DFT results

We ran HSE06 + SOC on holes in AuBS2 [C2/c] and found that its highest power factor over relaxation time (300 K) is 8.0 ×10¹⁰ W/(m K² s), its highest power factor over relaxation time (600 K) is 21 ×10¹⁰ W/(m K² s) and its highest power factor over relaxation time (900 K) is 34 ×10¹⁰ W/(m K² s).
When EuGe$_4$In$_2$Ir$_4$ [I$\bar{4}$2m, No. 121] is calculated with DFT-r2SCAN, the rms displacement at 298 K (Ge, c) is 0.067 Å and the rms displacement at 298 K (Ge, perpendicular to c) is 0.075 Å.
When CdAl4Sb4S [R3m] (at 600 K) is calculated with r2SCAN+rVV10, the cubic forces at classical thermal displacements percent of harmonic is 25, the four phonon percent of heat carrying phonons scattering is 32 and the tunnelling percent of conductivity is 2.
We ran DFT-r2SCAN on C49 Ge$_2$Hf and found that its superconducting temperature at other mu star (0.10) is 0.22 K and its superconducting temperature at other mu star (0.16) is 0.00 K.
We ran r2SCAN+U on Mn$_2$O$_6$SbV [P2$_1$/c, No. 14] (at 300 K) and found that its cubic forces at classical thermal displacements percent of harmonic is 15, its four phonon percent of heat carrying phonons scattering is 17 and its tunnelling percent of conductivity is 12.
We ran DFT-r2SCAN on ZnNbO3F [C2/m] and found that its mean phonon frequency (Zn) is 183 cm-1, its mean phonon frequency (Nb) is 272 cm-1, its mean phonon frequency (O) is 439 cm-1 and its mean phonon frequency (F) is 290 cm-1.
We ran DFT-r2SCAN on HO$_4$RbS [P2$_1$/c, No. 14] and found that its rms displacement along one axis at 0 K (Rb) is 0.055 Å, its rms displacement along one axis at 0 K (H) is 0.128 Å, its rms displacement along one axis at 0 K (S) is 0.052 Å and its rms displacement along one axis at 0 K (O) is 0.077 Å.
When vacancy-ordered double perovskite Br$_6$Cs$_2$Pt [Fm$\bar{3}$m, No. 225] is calculated with r2SCAN+rVV10 and r2SCAN, the mean longitudinal polar phonon is 11 meV.
When Sb$_4$Th$_3$ [I$\bar{4}$3d, No. 220] is calculated with HSE06 + SOC, the undoped conductivity over relaxation time (300 K) is 0.64 ×10¹⁸ per Ω m s, the undoped conductivity over relaxation time (600 K) is 3.1 ×10¹⁸ per Ω m s and the undoped conductivity over relaxation time (900 K) is 6.5 ×10¹⁸ per Ω m s.
When Pb3(PO4)2 [C2/c] is calculated with DFT-r2SCAN, the strongest infrared line is 950 cm-1, the strongest infrared line's intensity is 2212 km/mol, the total infrared intensity is 10295 km/mol and the highest polar longitudinal frequency is 1100 cm-1.
When O$_5$SrTi$_2$ [C2, No. 5] is calculated with DFT-r2SCAN, the strongest infrared line is 279 cm-1, the strongest infrared line's intensity is 1364 km/mol, the total infrared intensity is 11672 km/mol and the highest polar longitudinal frequency is 878 cm-1.
We ran r2SCAN+rVV10 on ZnC$_6$H$_2$O$_4$N$_2$·2H$_2$O [P$\bar{1}$, No. 2] and found that its rms displacement along one axis at 0 K (Zn) is 0.048 Å, its rms displacement along one axis at 0 K (C) is 0.058 Å, its rms displacement along one axis at 0 K (O) is 0.070 Å, its rms displacement along one axis at 0 K (N) is 0.058 Å and its rms displacement along one axis at 0 K (H) is 0.133 Å.
When Ba$_2$O$_6$SbSc [Fm$\bar{3}$m, No. 225] is calculated with DFT-r2SCAN, the electron Frohlich coupling is 2.11, the electron polaron binding is 144 meV, the electron polaron mass is 0.88 m_e, the hole Frohlich coupling is 3.74, the hole polaron binding is 262 meV and the hole polaron mass is 4.8 m_e.
When CrSbSe$_4$ [C2/m, No. 12] (at 300 K) is calculated with r2SCAN+rVV10 (remark: metallic, and in good metals electrons carry most of the heat; the lattice part leaves out scattering by electrons, so may be too high), the lattice thermal conductivity within one 100 nm grain (a) is 1.0 W/(m K), the lattice thermal conductivity within one 100 nm grain (b) is 9.9 W/(m K) and the lattice thermal conductivity within one 100 nm grain (c) is 7.7 W/(m K).
We ran r2SCAN+rVV10 on Ba3SrS4 [Cmmm] (at 600 K) and found that its frequency below which heat is carried (50%) is 36 cm-1 and its frequency below which heat is carried (90%) is 96 cm-1.
We ran r2SCAN + SOC on p-type conduction in As$_3$Mg$_2$PSn$_2$ [C2, No. 5] and found that its highest power factor over relaxation time (with a coefficient of at least 100 microvolt per K, 300 K) is 8.5 ×10¹⁰ W/(m K² s).